Simulation summary

Q: What does r²SCAN+rVV10 give for a Pb_Se center (site 1 of 2) in epsilon-InSe (No. 187) (with 6.25% lead)?
A: The cell parameter a is 4.002 angstrom.

Task: estimate the r2SCAN meta-GGA result for a F_O center (3-fold site) in SrCu2O3 (No. 65) (with 16.7% fluorine).
Answer: cell parameter a 4.080 angstrom, unit cell dimension c 3.470 angstrom, mean dopant-site bond length (CN = 3) 2.109 angstrom and relative change in mean atomic volume 2.219 %